Simulation summary

ZrHfSiGe [Pmm2] | DFT-PBEsol | formation energy from the elements: -0.59 eV/atom
tantalum niobium molybdenum carbide (TaNbMo2C2) [P3m1], P3m1 ordering, 10% unlike pairs | DFT (LDA) | formation energy from the elements: -0.37 eV/atom
Pb2SSe [R-3m] | DFT-r2SCAN | isotropic shear modulus μ (Hill approximation): 30.68 GPa | E_Hill: 77.53 GPa | relative total energy (C2/m phase taken as zero): -2.23 meV/atom | polycrystalline Poisson's ratio ν (Hill average): 0.264 | longitudinal sound velocity v_l (polycrystalline): 3.505 km/s
strontium titanium tin oxide (Sr3Ti2SnO9) [P4/mmm], [100] axis strained uniaxially by +1.2% | rigid-ion Morse (force field) | E_strain: 1.083 meV/atom | uniaxial stress (tension positive): 2.276 GPa
AlGaBN3 [Cm] | rev-vdW-DF2 | formation energy from the elements: -0.63 eV/atom
Zr5C2O3 [R-3m], on the lattice of Zr5C2N3 | LAK | near-Fermi-level density of states (DOS, window half-width ≈ 0.2 eV): 0.390 states/eV per atom
Cd2SnSiO6 [Fm-3m] | DFT (LDA) | near-Fermi-level density of states (DOS, window half-width ≈ 0.2 eV): 0.020 states/eV per atom
zirconium copper silicide (Zr3Cu4Si2) [P-62m], constrained to the Zr3Cu4Ge2 lattice | DFT-PBEsol | average distance from each atom to its closest neighbor: 2.512 angstrom | Si-site bond length averaged over the 9 nearest neighbours: 2.660 angstrom
hafnium zirconium carbide (HfZr3C4) [C2/m], ε_biax = -1.5% in the (010) plane | DFT-PBE | near-Fermi-level density of states (DOS, window half-width ≈ 0.2 eV): 0.145 states/eV per atom | E_strain: 9.532 meV/atom | average in-plane stress (tensile positive): -7.920 GPa
Mn7NaO7F [P3m1], [0001] axis strained uniaxially by +0.8% | DFT-PBEsol (remark: not the ground state) | total magnetic moment per atom: 2.19 μB/atom
zinc cadmium sulfide (ZnCd3S4) [P-43m] | PBE+D3 | m_e*: 0.14 m_e
W4S7Se [P3m1], at 1 GPa | PBE+D3(BJ) | a: 3.160 angstrom | c: 24.13 angstrom | crystal density: 8.266 g cm⁻³ | average distance from each atom to its closest neighbor: 2.415 angstrom | shortest center-to-vertex distance in the S coordination polyhedron: 2.400 angstrom | d_max from S to its first coordination shell: 2.407 angstrom
colquiriite-type AlSrLiF6, constrained to the LiCaAlF6 lattice | DFT-PBE | m_e*: 0.56 m_e
hafnium zirconium oxide (Hf2Zr3O10) [R-3m], [0001] axis strained uniaxially by -1% | DFT-PBE | calculated E_g (direct): 3.672 eV
LaAu [Cmcm] | revTPSS | calculated VBM–CBM gap: 0.00 eV
TiW3C2 [P63/mmc] | BLYP | near-Fermi-level density of states (DOS, window half-width ≈ 0.4 eV): 0.790 states/eV per atom